Crystal, Symmetry, Case, Functional, Remark, Result
C1b MnPtSn, -, "(110)-oriented surface, slab: large", RPBE, -, adsorption energy of O by RPBE 0.081 eV
GeS₃, P2₁/m, -, r2SCAN+rVV10, -, volume 22.5 Å³/atom
Lu₃SeS₂, P-3m1, -, r2SCAN, -, theoretical band gap 0.00 eV
YRhSi, Pnma, neutral yttrium vacancy defect (Vac_{Y}), r2SCAN, -, change of the net moment by a vacancy 0.00 μB
α-magnesium silver antimonide, -, -, r2SCAN+rVV10, -, density 6.36 g/cm³; energy above competing phases 18 meV/atom; cohesive energy 2.85 eV/atom
Mg4Te3S, Pmm2, -, G0W0 from r2SCAN (with r2SCAN's spin-orbit coupling added), -, theoretical least direct gap by G0W0 with spin-orbit coupling 3.44 eV; theoretical excess of the least direct gap over the band gap by G0W0 with spin-orbit coupling 0.00 eV
Na2ZrS3, C2/m, -, r2SCAN, -, depth of the self-trapped electron's level 0.76 eV; electron self-trapping energy 0.17 eV; self-trapping energy of an electron on a metal or metalloid 0.17 eV
Mg3AlMo4N8, P63/mmc, neutral N vacancy, r2SCAN, -, change of the net moment by a vacancy 0.00 μB
Na₃Sr₂TaO₆, C2/m, "neutral oxygen vacancy defect (Vac_{O}), O-rich growth conditions", r2SCAN, -, formation energy 6.52 eV
zinc orthosilicate phase IV, -, gold on the silicon site (Au_{Si}), "the study of a defect (r2SCAN, against HSE06's band edges)", -, "defect's formation energy in mid-gap, under the growth that favours it 5.28 eV"
K₂Nb₃Se₆, Amm2, -, r2SCAN+rVV10, -, shear modulus 31 GPa; Young's modulus 78 GPa
Ca2Cu17, R-3m, -, r2SCAN, -, formation energy -0.06 eV/atom
Li₂SnSiS₄, I-42m, -, HSE06+D3, -, theoretical least direct gap 2.51 eV; theoretical band gap with spin-orbit coupling 2.20 eV; density 3.21 g/cm³; energy above competing phases 12 meV/atom
SrTiSi₂O₇, P2₁/c, -, HSE06, -, theoretical least direct gap 4.92 eV
Mn₃B, Cmcm, -, r2SCAN, -, bulk modulus 112 GPa
YCr(BO₃)₂, R-3, -, r2SCAN+rVV10, -, bulk modulus 181 GPa
Mg₄Ti₅SnO₁₆, Cm, (10-1)-oriented surface, r2SCAN, -, surface energy 1.15 J/m2
Si(CN₂)₂ (silicon dicarbodiimide), Pn-3m, -, r2SCAN+rVV10, -, magnetic moment 0.00 μB/atom
La₄Au₂O, Fd-3m, -, r2SCAN, -, formation energy -1.36 eV/atom
WMnPt6, P4/mmm, -, r2SCAN, -, density 19.26 g/cm³; energy above competing phases 56 meV/atom; cohesive energy 6.01 eV/atom; states at Fermi level 0.56 per eV per atom
La₂MoO₆, I-42m, (116)-oriented surface, r2SCAN, perhaps lowered by a distortion, surface energy 0.65 J/m2
ThGe₂ (thorium digermanide), Cmmm, -, r2SCAN, -, volume 23.5 Å³/atom
Y15MoPt16P16, Fmm2, -, r2SCAN, -, formation energy -1.43 eV/atom
Ag₂Al₅, R-3m, -, r2SCAN, -, formation energy -0.01 eV/atom
Nb₂AlB₆, P6/mmm, (0001)-oriented surface, "RPA, on RPBE's structures", -, adsorption energy of CO in the RPA -0.21 eV
Cd₂Ta₂O₇ (cadmium pyrotantalate), Fd-3m, -, r2SCAN, -, depth of the self-trapped hole's level 1.68 eV; hole self-trapping energy 0.442 eV
anti-Ruddlesden-Popper Sr4Sb2O, I4/mmm, -, G0W0 with spin-orbit coupling, -, theoretical band gap 1.88 eV
InS (indium(II) sulfide), R-3m, -, r2SCAN+rVV10, no self-trapped carrier was found, hole self-trapping energy 0.00 eV
Co₇Ni₃, Amm2, -, r2SCAN, -, bulk modulus 217 GPa
Ni₇GaSi₁₆, Fm-3m, "(331)-oriented surface, non-spin-polarized", r2SCAN, -, surface energy 1.05 J/m2
NaBiSe₂, R-3m, -, HSE06, -, theoretical band gap 1.69 eV
HoPtIn, P-62m, -, r2SCAN, -, density 12.34 g/cm³; energy above competing phases -67 meV/atom; states at Fermi level 0.78 per eV per atom